When a (0 0 1)-oriented surface of stishovite (silica) (P42/mnm) (6.7 Å thick) is calculated with RPBE (remark: doubtful: it includes the strain energy of another functional's geometry), the surface energy is 2.60 J/m². In the lab, SiO2 (phase not stated) shows a mean surface energy of 0.287 J/m² (surface free energy in vacuo).
When the TaMo4 (0 1 0) surface (Fmmm) (4.5 Å thick) is calculated with DFT-PBE (remark: doubtful: it includes the strain energy of another functional's geometry), the surface energy is 2.69 J/m².
We ran DFT-PBEsol on the NbAsP (1 0 0) surface (C2/m) (4.0 Å thick) (remark: doubtful: it includes the strain energy of another functional's geometry) and found that its surface energy is 1.51 J/m².
We ran MACE-MPA-0 (machine-learned potential) on the (010) surface of Ba2GeSi (Amm2) (5.0 Å film) and found that its surface energy is 0.51 J/m².
We ran DFT (LDA) on the Sn3SeTe2 (0 1 0) surface (C2/m) (6.6 Å thick) and found that its surface energy is 0.58 J/m².
When the YMnSi (1 0 0) surface (P4/nmm) (3.9 Å thick) is calculated with DFT-PBEsol, the surface energy is 1.79 J/m².
We ran MACE-MPA-0 (machine-learned potential) on a (1 1 0)-oriented surface of NaCl (sodium chloride) (21.8 Å thick) and found that its surface energy is 0.36 J/m². In experiments on NaCl (Fm-3m), the surface energy is 0.3 J/m² (single crystal).
We ran SevenNet-0 (machine-learned potential) on the (11-20) surface of MoRu (P-6m2) (8.2 Å film) and found that its surface energy is 2.89 J/m².
When the (10-10) surface of Nb2C (P-3m1) (10.8 Å film) is calculated with DFT-PBEsol (remark: doubtful: it includes the strain energy of another functional's geometry), the surface energy is 3.34 J/m².
We ran DFT (LDA) on the Si3CGe2 (1 0 0) surface (I-4m2) (5.4 Å thick) (remark: doubtful: it includes the strain energy of another functional's geometry) and found that its surface energy is 1.32 J/m².
We ran DFT-PBE on the body-centered cubic potassium (1 1 1) surface (12.1 Å thick) and found that its surface energy is 0.14 J/m². Experimentally, K (bcc, Im-3m) has a mean surface energy of 0.149 J/m².
We ran DFT-PBE on the (100) surface of TiIrO4 (I-4m2) (7.7 Å film) and found that its surface energy is 0.58 J/m².